| crystal | symmetry | system | lab value | functional | remark | result |
|---|---|---|---|---|---|---|
| HfZrTa2Nb2N6 | Cm, monoclinic | - | - | LDA | doubtful: it includes the strain energy of another functional's geometry | formation energy per atom -1.70 eV/atom |
| Sc3InN4 | P2/c, monoclinic | Ca replacing Sc (Ca_Sc) (site 3 of 3), with 16.7% calcium | - | SCAN | - | calculated largest gap near E_F 1.668 eV; calculated HOMO-LUMO energy gap ΔE_HL 0.000 eV |
| AlP | - | (110) film, ≈8 Å thick, P → As substitution at the outermost P sites | - | PBE | - | average distance from each atom to its closest neighbor 2.374 Å; thickness between the outermost atoms 6.536 Å; nearest-neighbor distance between a substituted site and the rest of the film 2.415 Å |
| Pb3Si2C3 | P3m1, trigonal | sheet, 2 ML | - | rev-vdW-DF2 | doubtful | energy of cleavage 0.63 J/m2 |
| Ga3AsSb2 | P3m1, trigonal | (11-20)-oriented surface, 6.4 Å slab | - | PBE | - | surface formation energy 0.48 J/m2 |
| Hf3ZrS7Se | P1 | Nb substituting for Hf (site 2 of 3), 1 in 6 | - | PET-OMat-S (machine-learned potential) | doubtful: it includes the strain energy of another functional's geometry | ΔE_sub 2.27 eV |
| alpha-Ga2O3 | R-3c, rhombohedral | (0001)-oriented surface, 6.8 Å slab | bulk Ga2O3 (α (corundum), R-3c): smallest direct gap = 5.3 eV | PBE | - | calculated lowest direct band-gap energy E_dir 2.973 eV |
| MoNbSe4 | P-6m2, hexagonal | - | - | optB88-vdW | - | electronic density of states near the Fermi level (within about 0.4 eV) 0.400 states/eV per atom |
| Hf3ZrN4 | Pm-3m | neutral N vacancy (next to 4 Hf and 2 Zr), 32-atom cell, from the pure elements | - | SevenNet-l3i5 (machine-learned potential) | - | ΔE_f 2.90 eV |
| In2GaAlAs4 | Cm, monoclinic | (010)-oriented surface, 10.4 Å slab | - | PBEsol | - | calculated lowest direct band-gap energy E_dir 0.938 eV |
| SbNbS4 | P-6m2, hexagonal | Hf replacing Nb (Hf_Nb), substitution level 1/4 | - | PBE+D3(BJ) | - | a 3.435 Å; unit-cell edge length c 12.05 Å; mean distance between the dopant and its 6 nearest neighbours 2.553 Å; relative change in volume per atom 1.808 % |
| Ba3Al3SiGe2 | R32, rhombohedral | - | - | optB88-vdW | - | electronic density of states near the Fermi level (within about 0.4 eV) 0.536 states/eV per atom |
| AgBP2S6 | C2, monoclinic | - | - | PBEsol | doubtful: it includes the strain energy of another functional's geometry | formation energy per atom -0.14 eV/atom |
| ScTaFeCo | P4mm, tetragonal | (110)-oriented surface, 4.3 Å slab | - | PBE | - | magnetic moment 0.20 Bohr magnetons per atom |
| ScVSi4 | F222, orthorhombic | (110)-oriented surface, 4.2 Å slab | - | vdW-DF-C09 | doubtful: it includes the strain energy of another functional's geometry | surface formation energy 1.79 J/m2 |
| Pb2ZrTiO6 | Pm, monoclinic | neutral Ti self-interstitial (Ti_i), 30-site supercell, all Δμ = 0 relative to the elemental phases | - | r2SCAN | - | ΔE_f 1.68 eV |